First-principles data

Q: What does DFT-LDA give for V₃CoIr₂ (space group C2/m) (remark: doubtful: it includes the strain energy of another functional's geometry)?
A: The ΔE_mix vs. P4/mmm VIr and P4/mmm VCo is -0.812 meV atom⁻¹.